DFT results

crystal & case & method & remark & result \\
\hline
adsorbate-free Co(0001) & surface Co atom (bonded to 9 Co, and to C and Ga of the adsorbate; 0.2 Å above the adsorbate-free surface's top heavy atom) beside intact adsorbed GaMe3, adsorbate coverage of 1.19 per nm² & RPBE ΔSCF on r2SCAN+rVV10 geometries & its lab check passed, but had no case like this; its calibration, in a metal, may not carry over; at best metastable, as a reacted form is lower; about the mean of a spin-split line & core-level Co 2p3/2 binding energy (from the Fermi level, calibrated to one measured line) 778.12 eV \\
bare Ge(100), with buckled dimers (p(2×2)) & Co atom (bonded to 7 C, and to Ge of the surface) of intact adsorbed CoCp(CO)2, coverage 0.78 per nm² & HSE06 ΔSCF on r2SCAN+rVV10 geometries & its lab check passed, but had no case like this; its calibration, in a metal, may not carry over; less sure, as electrons probably drifted into a level that the hole pulls down; less sure for a transition metal in a compound & core-level Co 2p3/2 binding energy (from the vacuum level of the adsorbate-free surface, calibrated to one measured line) 786.12 eV \\
bare CoSi2(111) slab whose topmost trilayer is Si–Co–Si & surface Co atom (bonded to 7 Si, and to Cl of the adsorbate; 0.5 Å below the adsorbate-free surface's top heavy atom; one of 2 alike) beside intact adsorbed MoCl5, adsorbate coverage of 0.91 per nm² & RPBE ΔSCF on r2SCAN+rVV10 geometries & its lab check passed, but had no case like this; its calibration, in a metal, may not carry over; at best metastable, as a reacted form is lower & core-level Co 2p3/2 binding energy (from the Fermi level, calibrated to one measured line) 778.32 eV \\
O-precovered Ru(0001) (0.25 ML, hcp sites, 2×2) & Co atom (in C12H9Co2O6; bonded to 5 C, and to 2 Ru of the surface) of reacted dicobalt hexacarbonyl tert-butylacetylene (split into C12H9Co2O6 (on O and Ru) and H (on Ru)), adsorbate coverage of 0.57 per nm² & PBEsol ΔSCF on r2SCAN+rVV10 geometries & its lab check passed, but had no case like this; its calibration, in a metal, may not carry over; other products may be lower; less sure for a transition metal in a compound & core-level Co 2p3/2 binding energy (from the Fermi level, calibrated to one measured line) 779.34 eV \\
adsorbate-free Al(111) & Co atom (in C5H5Co; bonded to 5 C, and to 4 Al of the surface) of the adsorbed product of the step CoCp2 → Co(C5H5)* + C5H5*, adsorbate coverage of 0.91 per nm² & r2SCAN ΔSCF on r2SCAN+rVV10 geometries & its lab check passed, but had no case like this; its calibration, in a metal, may not carry over; the product may have lower forms; less sure for a transition metal in a compound & core-level Co 2p3/2 binding energy (from the Fermi level, calibrated to one measured line) 778.49 eV \\
clean RuAl(110) & Co atom (bonded to 4 C and Co, and to Ru and Al of the surface) of intact adsorbed dicobalt hexacarbonyl tert-butylacetylene, adsorbate coverage of 1.00 per nm² & RPBE ΔSCF on r2SCAN+rVV10 geometries & its lab check passed, but had no case like this; partly dissociated, with a bond stretched by over 18%; its calibration, in a metal, may not carry over; at best metastable, as a reacted form is lower; less sure for a transition metal in a compound & core-level Co 2p3/2 binding energy (from the Fermi level, calibrated to one measured line) 778.69 eV \\
adsorbate-free Ti(0001) & Co atom (in C6H5CoO; bonded to 6 C, and to 3 Ti of the surface) of the adsorbed product of the step CoCp(CO)2 → Co(C5H5)(CO)* + CO*, adsorbate coverage of 0.84 per nm² & RPBE ΔSCF on r2SCAN+rVV10 geometries & its lab check passed, but had no case like this; its calibration, in a metal, may not carry over; the product may have lower forms; less sure for a transition metal in a compound & core-level Co 2p3/2 binding energy (from the Fermi level, calibrated to one measured line) 778.67 eV \\